Calculated properties

Crystal  System  Functional  Largest spin moment on one atom [μB]
MnBi2Te4  sheet  vdW-DF-cx  4.288
CrPCl  atomically thin sheet, 180°-twisted bilayer, P-on-Cl stacking  DFT-LDA  2.159
NiClBr  sheet  MS2  1.589